Simulation summary

compound	symmetry	case	method	atomic volume [Å3/atom]
Ru9Rh	P-6m2	-1% biaxial strain in the (0001) plane	SevenNet-0 (machine-learned potential)	13.9